Simulation summary

crystal & space group & system & functional & surface energy per unit area [J m⁻²] \\
\hline
SnNi2P(001) surface & Pnma & terminated by Ni (out of 4 Ni) over SnP, 3 Ni (out of 4 Ni) and SnP & r²SCAN & 1.52 \\